Computed values

gas-phase abstraction Al(CH3CH(CH3)O)(CH3)2 + OH → Al(CH3C(CH3)O)(CH3)2 + H2O by ωB97X-D3(BJ) => Hirshfeld charge of Al in the first product 0.62 e, newly formed O–H bond distance in product 2 0.96 angstrom, Mayer bond order between the newly bonded O and H atoms in the second product 1.00, Hirshfeld partial charge q(O) in the second product -0.33 e
abstraction reaction AlF3 + SiH3 → AlF2 + SiH3F in the gas phase by ωB97X-D3(BJ) => Hirshfeld charge of Al in the first product 0.60 e, newly formed Si–F bond distance in product 2 1.61 angstrom, Mayer bond order between the newly bonded Si and F atoms in the second product 1.06, Hirshfeld partial charge q(Si) in the second product 0.43 e
H + Al(CH3)2Cl → H2 + Al(CH2)(CH3)Cl (abstraction, gas phase) by ωB97X-D3(BJ) => Hirshfeld charge of Al in the first product 0.55 e, second-product H–H separation for the newly formed bond 0.76 angstrom, Mayer bond order (MBO) of the H–H bond formed in the second product 1.00